Within HSE06, substitutional indium on the zinc site (In_Zn) (site 1 of 2) in orthorhombic BeO4Zn3 in Pmn2_1 (1-in-12 replacement) (remark: doubtful: it includes the strain energy of another functional's geometry) is found to have a substitution energy of 1.9 eV.
Within HSE06, substitutional aluminum on the zinc site (Al_Zn) (next to 4 Te) in monoclinic ordered Hg0.5Zn0.5S0.25Te0.75 in Cm (1-in-8 replacement) (remark: doubtful: it includes the strain energy of another functional's geometry) is found to have a substitution energy of 0.7 eV.
Substitutional germanium on the tantalum site (Ge_Ta) in tetragonal CoTa2 in I4/mcm (1-in-16 replacement) was studied in PBEsol, where its substitution energy equals 0.4 eV.
Within PBEsol, substitutional gold on the silver site (Au_Ag) in rhombohedral Ag3NO3Se in R3c (1-in-12 replacement) is found to have a substitution energy of 0.3 eV.
Substitutional ruthenium on the cobalt site (Ru_Co) in hexagonal CoGeMn in P6_3/mmc (1-in-12 replacement) was studied in optPBE-vdW (remark: doubtful: it includes the strain energy of another functional's geometry), where its substitution energy equals 0.3 eV.
Within HSE06, P substituting for Te (site 1 of 2) in In4BiTe3 in I4/mmm (1 in 12) is found to have a substitution energy of 0.9 eV.
Substitutional thallium on the aluminum site (Tl_Al) in orthorhombic Al2NiSr in Cmcm (1-in-16 replacement) was studied in rev-vdW-DF2 (remark: doubtful: it includes the strain energy of another functional's geometry), where its substitution energy equals 0.8 eV.
Substitutional sulfur on the arsenic site (S_As) (site 4 of 4) in triclinic ordered Ga0.6Al0.4P0.2As0.8 in P1 (1-in-12 replacement) was studied in r2SCAN, where its substitution energy equals 0.7 eV.
Within PET-MAD-S 1.6 (machine-learned potential), substitutional silver on the indium site (Ag_In) (11-fold site) in tetragonal In5PtZr in P4/mmm (1-in-20 replacement) is found to have a substitution energy of -0.1 eV.
Nb substituting for Ti in Zr3TiWSi3 in P-6c2 (1 in 4) was studied in PET-MAD-S 1.6 (machine-learned potential), where its substitution energy equals 0.0 eV.
Within HSE06, Ge substituting for As (next to 4 Ga) in Ga5Al3N6As2 in P3m1 (1 in 6) (remark: doubtful) is found to have a substitution energy of 0.4 eV.
Within r²SCAN+rVV10, substitutional antimony on the bismuth site (Sb_Bi) in monoclinic BiIO3Te in P2_1/c (1-in-4 replacement) (remark: doubtful: it includes the strain energy of another functional's geometry) is found to have a substitution energy of 0.5 eV.